Calculated properties

Lu2B3C (Imm2) / GGA-PBEsol / density of states within about 0.2 eV of the Fermi level: 0.197 states/eV per atom / shear modulus (Hill average): 201.8 GPa / Young's modulus (Hill average): 456.7 GPa / Poisson's ratio (Hill average): 0.132 / longitudinal speed of sound in a polycrystal: 6.674 km/s / transverse speed of sound in a polycrystal: 4.346 km/s
CaAu2GaGe (I4mm), on the lattice of CaRh2GaGe / HSE06 / density of states within about 0.2 eV of the Fermi level: 0.319 states/eV per atom
AuCu₆Si (gold copper silicide) (P6̄m2) / WC (remark: doubtful) / density of states within about 0.2 eV of the Fermi level: 0.336 states/eV per atom
LaRh₂B₂C (I4/mmm), with the lattice vectors of LaRh₂B₂N / HSE06 / density of states within about 0.2 eV of the Fermi level: 0.251 states/eV per atom